When Cr2ZrO8 (P-3m1, #164) is calculated with r2SCAN+rVV10 and r2SCAN, the mean longitudinal polar phonon is 69 meV.